DFT results

compound & symmetry & case & theory & remark & result \\
\hline
KAsTeO$_{6}$ & P$\bar{3}$1c, no. 163 & - & DFT-r2SCAN & - & average surface energy of the equilibrium crystal shape 0.57 J/m²; dominant facet family's share of the equilibrium crystal shape (ECS) area 56 %; degree of flatness of the equilibrium particle shape 1.65; elongation of the Wulff polyhedron 1; ECS sphericity 0.90; ΔE$_{f}$ (5 nm particle) -1.340 eV per atom \\
Ni$_{10}$Pd$_{6}$B & Im$\bar{3}$m, no. 229 & - & DFT-r2SCAN & - & shear modulus 53 GPa; Young's modulus 145 GPa \\
Cd$_{2}$Al$_{3}$S$_{6}$ & I$\bar{4}$3m, no. 217 & - & r²SCAN+rVV10 & - & incompressibility 32 GPa \\
CsNb$_{3}$O$_{6}$ & Cm, no. 8 & - & r²SCAN+rVV10 & - & enthalpy of formation -2.57 eV per atom \\
BeZn$_{2}$Si$_{3}$As$_{6}$ & Fdd2, no. 43 & - & DD-RSH-CAM with spin-orbit coupling & - & calculated lowest direct band-to-band transition energy minus band gap in DD-RSH-CAM 0.00 eV \\
Ho$_{3}$N$_{2}$ & P$\bar{3}$m1, no. 164 & - & r²SCAN+D4 & - & volume 17.7 Å³ per atom \\
La$_{3}$P$_{2}$N & Pnma, no. 62 & - & DFT-HSE06 & - & calculated smallest direct gap 0.82 eV; calculated E$_{g}$ (with SOC) 0.82 eV; mass density 5.27 g/cm^3; energy above the convex hull of competing phases 77 meV per atom \\
alpha-vanadium(IV) oxide sulfate & - & - & r²SCAN+rVV10 & - & calculated bandgap 1.60 eV \\
K$_{2}$PdSiTe$_{4}$ & I4/mcm, no. 140 & - & r²SCAN+rVV10 & - & mass density 4.79 g/cm^3; energy above the convex hull of competing phases 21 meV per atom; crystal binding energy relative to isolated atoms 3.32 eV per atom \\
MnSn2O5 & P-1 & - & DFT-HSE06 & - & site magnetic moment (max.) 4.09 μB; saturation magnetisation μ_0M_s 0.00 T; energy advantage of parallel spin alignment over the best alternative arrangement -4 meV per magnetic atom \\
Zn$_{3}$RhSe$_{4}$ & P$\bar{4}$3m, no. 215 & - & DFT-r2SCAN & - & mass density 5.56 g/cm^3; crystal binding energy relative to isolated atoms 3.05 eV per atom \\
Ti7V2B6C5 & Cmmm & - & DFT-r2SCAN & - & calculated bandgap 0.00 eV \\
Ni$_{2}$CuGe$_{3}$ & Cmmm, no. 65 & - & DFT-r2SCAN & - & volume 14.4 Å³ per atom \\
ThFeAl & P-62m & - & DFT-r2SCAN & - & enthalpy of formation -0.19 eV per atom \\
TlV$_{3}$O$_{6}$ & P2$_{1}$/m, no. 11 & - & DFT-r2SCAN & - & incompressibility 48 GPa \\
YZr2VO8 & I-4 & (123) surface & DFT-r2SCAN & - & specific surface energy 1.27 J/m² \\
La$_{23}$GdCu$_{7}$AuO$_{48}$ & P1, no. 1 & - & r²SCAN+U & - & incompressibility 127 GPa \\
Pb$_{2}$Sn$_{5}$O$_{14}$ & P4$_{2}$/mnm, no. 136 & - & DFT-r2SCAN & - & mass density 7.69 g/cm^3; energy above the convex hull of competing phases 10 meV per atom; crystal binding energy relative to isolated atoms 4.50 eV per atom \\
Cs$_{2}$SnF$_{4}$ & Pnma, no. 62 & - & DFT-HSE06 & - & calculated bandgap 3.24 eV \\
TlNd$_{4}$Te$_{3}$ & I4/mmm, no. 139 & - & r²SCAN+rVV10 & - & enthalpy of formation -1.46 eV per atom \\
Na$_{5}$TlCo$_{2}$Hf$_{2}$V$_{6}$O$_{24}$ & C2, no. 5 & - & DFT-r2SCAN & - & shear modulus 35 GPa; Young's modulus 91 GPa \\
Sr$_{5}$Mn$_{5}$O$_{13}$ & P4/m, no. 83 & - & r²SCAN+U & - & site magnetic moment (max.) 3.20 μB; saturation magnetisation μ_0M_s 0.00 T; energy advantage of parallel spin alignment over the best alternative arrangement -24 meV per magnetic atom \\
BaCu$_{3}$Al$_{2}$ & Cmcm, no. 63 & - & DFT-r2SCAN & - & volume 18.7 Å³ per atom \\
Mg$_{3}$RuI$_{8}$ & R$\bar{3}$m, no. 166 & Li on the Mg site (LiMg) & the study of a defect (r²SCAN, along one configuration coordinate) & relaxed again to a volume 10% larger than its try's & room-temperature linewidth of the acceptor emission band 0.20 eV \\